{"formula": "otherwise H-terminated Si(110)", "case": "band of the Si-Si stretch of SiH2 bonded to two Si (mixed with the Si-Si stretch of SiH3 bonded to Si; motion of the slab's own bonds; one mode per cell) at the reacting site before the step Si2H5* → SiH* + SiH4(g) (at two bonded surface atoms (Si-Si2H5 and Si-H)), in-plane cell area of 1.3 nm²", "xc": "PBEsol", "remark": "not checked against measurements; less sure, as it couples to atoms that were held", "out-of-plane IR intensity per cell [km/mol]": 0.0}
{"formula": "OH-terminated α-cristobalite SiO2(101) with 4.9 single Si-OH groups per nm²", "case": "band of the bend of OH bonded to Si (mixed with the motion of the slab's own bonds; the higher in wavenumber of 2 such; 2 modes per cell) at the reacting site before the step O-H* + SiMe3Cl → O-SiMe2Cl* + CH4, in-plane cell area of 1.6 nm²", "xc": "PBEsol", "remark": "not checked against measurements", "out-of-plane IR intensity per cell [km/mol]": 27}
{"formula": "amorphous Si3N4 with 4.3 F and 4.3 NH per nm²", "case": "band of the Si-F stretch of F bonded to Si (the lower in wavenumber of 2 such; 4 modes per cell), in-plane cell area of 1.2 nm²", "xc": "PBEsol", "remark": "not checked against measurements; one small patch, and a learned potential made the glass; less sure, as it couples to atoms that were held", "out-of-plane IR intensity per cell [km/mol]": 51}
{"formula": "AlN(10-10) with NH2 and H coadsorbed one per site on all first-layer Al and N atoms respectively", "case": "band of the bend of NH bonded to three Al (the highest in wavenumber of 3 such; one mode per cell) at the reacting site after the step N-H* + HfCl4 → N-HfCl3* + HCl, in-plane cell area of 0.9 nm²", "xc": "PBEsol", "remark": "not checked against measurements; the product may have lower forms; rough, from few k-points", "integrated IR absorption intensity per cell, summed over both in-plane polarisations [km/mol]": 130}
{"formula": "hydroxylated α-Al2O3(0001), with 15.3 bridging OH per nm²", "case": "band of the O-H stretch of OH bonded to two Al (the lower in wavenumber of 2 such; 3 modes per cell) at the reacting site before the step O-H* + MoF6 → O-MoF5* + HF, 1.4 nm² cell", "xc": "PBEsol", "remark": "not checked against measurements; rough, from few k-points", "integrated IR absorption intensity per cell, summed over both in-plane polarisations [km/mol]": 80}
{"formula": "H-terminated Ge(100)-(2×1) (one H per dimer atom)", "case": "band of the umbrella of CH3 bonded to Si (3 modes per cell) at the reacting site after the step Ge-H* + SiMe3(NMe2) → Ge-SiMe3* + HNMe2, in-plane cell area of 1.3 nm²", "xc": "rev-vdW-DF2", "remark": "not checked against measurements; the product may have lower forms", "out-of-plane IR intensity per cell [km/mol]": 4.5}
{"formula": "Si0.5Ge0.5(100)-(2×1), with one H on each dimer atom", "case": "band of the symmetric C-H stretch of CH3 bonded to Si (3 modes per cell) at the reacting site after the step Si-H* + SiMe3(NMe2) → Si-SiMe3* + HNMe2, 1.2 nm² cell", "xc": "PBEsol", "remark": "not checked against measurements; one random arrangement of the alloy; the product may have lower forms; rough, from few k-points", "integrated IR absorption intensity per cell, summed over both in-plane polarisations [km/mol]": 6.6}
{"formula": "H-passivated 4H-SiC(0001) with single-bilayer steps", "case": "band of the Si-H stretch of SiH bonded to three C (one mode per cell) at the reacting site before the step H* + H* → H2(g) (at an atom of a step's edge and the lower terrace's nearest (C-H and Si-H); with very narrow terraces), in-plane cell area of 2.6 nm²", "xc": "PBEsol", "remark": "not checked against measurements; rough, from few k-points", "integrated IR absorption intensity per cell, summed over both in-plane polarisations [km/mol]": 9.8}
{"formula": "hydroxylated monoclinic HfO2(-111) slab carrying 2.3 bridging and 2.3 terminal OH groups per square nanometer", "case": "band of the O-H stretch of hydrogen-bonded OH bonded to two Hf (the 3rd highest in wavenumber of 3 such; one mode per cell) at the reacting site after the step (O)2HfCl2* + H2O → (O)2HfCl(OH)* + HCl (earlier: HfCl4 binds at O-H and loses Cl as HCl, then the grafted group loses Cl as HCl to another O-H), in-plane cell area of 1.3 nm²", "xc": "rev-vdW-DF2", "remark": "not checked against measurements; the product may have lower forms", "out-of-plane IR intensity per cell [km/mol]": 30}